DFT results

Compound	Space group	System	Method	Remark	Result
TmOI	P4/nmm	interstitial O	r²SCAN+rVV10 with HSE06 band edges	further charges may be stable	zero-phonon line for electron capture in charge state -1 1.37 eV; reorganisation energy λ for electron capture by a centre of charge -1 1.03 eV; ⟨ħω⟩ (e⁻ capture, initial q = -1) 44 meV; classical barrier for electron capture by multiphonon emission at a center of charge -1 0.03 eV
AgHg2GaSe4	I-42m	-	r²SCAN+rVV10	-	ΔEf -0.4 eV atom⁻¹